r2SCAN predicts that the V2Nb4C3 (10-10) surface [P31m, #157] (9.1 Å thick layer) has a density of states within about 0.2 eV of the Fermi level of 0.600 states/eV per atom.